According to HSE06 with spin-orbit coupling, Sc₄Ge₃ (I4̄3d, no. 220) has a band gap by HSE06 with spin-orbit coupling of 0.00 eV.